Simulation summary

According to r2SCAN+rVV10, monoclinic (P21/c) ZrO2 with C on 3.12% of the anion sites and compensating vacancies on 3.12% of the O sites (stress-free, Zr32C2O60 cell) has a cell angle beta of 99.6 degrees and a cell volume per cation of 35.42 Å^3.